Simulation summary

crystal & space group & system & theory & remark & isotropic hyperfine coupling constant a$_{iso}$ for ¹¹⁵In [MHz] & b(¹¹⁵In) (A∥ = a + 2b) [MHz] \\
\hline
bixbyite In2O3 & Ia-3 & C on O's site next to Ga on In's site, charge +3, spin 1/2, on the In site with 6 O at a mean 2.19 Å, about C1 symmetry, nucleus: In with 5 O at 2.08 to 2.19 Å, 4.11 Å from the atom with the most spin & PBEsol on HSE06 geometries & probably depends on the cell's size; the isotropic part lacks core polarization & 399 & 4.53 \\
InGaZnO$_{4}$ (IGZO) & P2/m, monoclinic & Li–Li complex (Li$_\text{Zn}$–Li$_\text{Zn}$), Ga and Zn ordered in rows, charge -1, spin 1/2, about Cs symmetry, nucleus: In with 6 O at 2.14 to 2.26 Å, 3.06 Å from the atom with the most spin & DD-PBE0 on HSE06 geometries & the isotropic part lacks core polarization & -18.3 & -0.54 \\
β-Ga2O3 & C2/m & Ca on Ga's site next to In on Ga's site, charge +1, spin 1, on the Ga site with 6 O at a mean 2.00 Å and the Ga site with 6 O at a mean 2.00 Å, about C1 symmetry, nucleus: In with 6 O at 2.07 to 2.22 Å, part of the defect, 3.76 Å from the atom with the most spin & PBEsol on HSE06 geometries & the isotropic part lacks core polarization & -4.75 & 0.19 \\
zinc-blende InP & F-43m & Ga on P's site, charge 0, spin 1, about C3v symmetry, nucleus: In with 3 P at 2.54 to 2.57 Å and 1 Ga at 2.69 Å, 2.69 Å from the atom with the most spin, mean of 3 alike & HSE & the ground state is unsure; the isotropic part lacks core polarization & 283 & 46.5 \\
rutile SnO2 & P42/mnm & In on Sn's site next to In on Sn's site, charge 0, spin 1, about Cs symmetry, nucleus: In with 6 O at 2.07 to 2.23 Å, part of the defect, 2.23 Å from the atom with the most spin & DD-PBE0 on HSE06 geometries & the isotropic part lacks core polarization & -30.5 & -0.74 \\